the magnesium titanium oxide MgTiO₃ (P4mm) (keeping the MgHfO₃ lattice) was studied in LDA+U (remark: doubtful), where its me* equals 1.07 m_0. K2NiF4-type O₄SnSr₂ (I4/mmm) (-3% [110] uniaxial strain) was studied in GGA-PBEsol, where its energy difference ΔE with respect to the unstrained lattice equals 6.743 meV atom⁻¹ and its longitudinal stress in uniaxial tension (+) or compression (−) equals -4.844 GPa. Within r²SCAN, the samarium scandium phosphide SmScP₂ (R3̄m) is found to have a ΔEf of -1.58 eV/atom. Within r²SCAN, Br₂ClMn (Ama2) is found to have a D(E) averaged from about 0.2 eV below to about 0.2 eV above EF of 0.636 states/eV per atom, a DOS spin polarization near EF of 100 % and a maximum spin magnetic moment on a single atom of 3.890 μ_B. the vanadium lead oxide VPbO₂ (R3̄m) (parallel magnetic moments) was studied in DFT-LDA, where its D(E) averaged from about 0.4 eV below to about 0.4 eV above EF equals 0.742 states/eV per atom, its DOS spin polarization near EF equals 87.60 % and its maximum spin magnetic moment on a single atom equals 1.342 μ_B. the Ni-Ti compound NiTi (P31m) (+2% axial strain along [0001] at fixed cross-section) was studied in r²SCAN (remark: doubtful: the average over energy may be far from the value at the Fermi level itself, and can even change the other way), where its D(E) averaged from about 0.4 eV below to about 0.4 eV above EF equals 0.925 states/eV per atom. Within PET-OMat-S (machine-learned potential), Al2NP (R3m) is found to have a ΔEf of -0.70 eV/atom. the copper niobium oxide Cu₂Nb₂O₇ (C2/m) was studied in r²SCAN, where its me* equals 1.75 m_0.